First-principles data

We ran DFT-HSE06 on Sc4IrBi2 (space group I4/mcm) (remark: doubtful: it includes the strain energy of another functional's geometry) and found that its formation energy is -0.9 eV per atom.
When a sheet of Ta2Te2Se (space group C2/m) (1 layer) is calculated with r2SCAN+D3(BJ), the formation energy is -0.5 eV per atom.
We ran DFT-PBEsol on SrAu3Si2 (space group C2/m) and found that its formation energy is -0.5 eV per atom.
We ran PET-OMat-S (machine-learned potential) on FeCo4Pd2Pt3 (space group Pmm2) and found that its formation energy is -0.1 eV per atom.
When TaSnSe2 (space group P63/mmc) is calculated with DFT-HSE06 (remark: doubtful: it includes the strain energy of another functional's geometry), the formation energy is -0.7 eV per atom.
When pyrite-type cadmium peroxide is calculated with DFT-HSE06, the formation energy is -0.6 eV per atom.
We ran BLYP on Zr6RuSi2 (space group P-62m) and found that its formation energy is -0.5 eV per atom.
When Ga2SiO5 (space group Cmcm) is calculated with MACE-MPA-0 (machine-learned potential), the formation energy is -2.3 eV per atom.
We ran DFT-r2SCAN on Cs3Tl2GaO6 (space group C2/m) and found that its formation energy is -1.2 eV per atom.
We ran PET-MAD-S 1.6 (machine-learned potential) on La3RhSe2 (space group I4/mmm) and found that its formation energy is -1.8 eV per atom.
When AlB2N2P (space group I-4m2) is calculated with optB88-vdW, the formation energy is -0.8 eV per atom.
When Na2ThAs2 (space group P-3m1) is calculated with DFT-r2SCAN, the formation energy is -1.1 eV per atom.
When La2AsBi (space group R-3m) is calculated with PET-OMat-S (machine-learned potential), the formation energy is -1.3 eV per atom.
We ran DFT-PBEsol on SrSnS2 (space group Cm) and found that its formation energy is -1.4 eV per atom.
We ran DFT-PBEsol on Sr3CaIr2Rh6 (space group R3m) and found that its formation energy is -0.2 eV per atom.
When Pb4CdTe5 (space group C2/m) is calculated with r2SCAN+SOC (remark: doubtful: it includes the strain energy of another functional's geometry), the formation energy is -0.4 eV per atom.
We ran vdW-DF-C09 on V3CrSe8 (space group R-3m) (remark: doubtful: it includes the strain energy of another functional's geometry) and found that its formation energy is -0.6 eV per atom.
We ran DFT-HSE06 on silver lanthanum double tungstate (space group I-4) and found that its formation energy is -2.3 eV per atom.
We ran r2SCAN+D3(BJ) on CuAgCl8 (space group C2) and found that its formation energy is -0.4 eV per atom.
When Sn4PbSe5S (space group C2/m) is calculated with optB88-vdW (remark: doubtful: it includes the strain energy of another functional's geometry), the formation energy is -0.5 eV per atom.
We ran vdW-DF3-opt2 on Hf2ZrScAl6 (space group C2) (remark: doubtful: it includes the strain energy of another functional's geometry) and found that its formation energy is -0.4 eV per atom.
We ran DFT (LDA) on MnCo4 (space group I4/m) (remark: doubtful: it includes the strain energy of another functional's geometry) and found that its formation energy is 0.2 eV per atom.
When Ta2WMn (space group Pmma) is calculated with DFT-PBEsol, the formation energy is -0.1 eV per atom.
We ran rSCAN on RbScGaF7 (space group Amm2) (remark: doubtful: it includes the strain energy of another functional's geometry) and found that its formation energy is -3.5 eV per atom.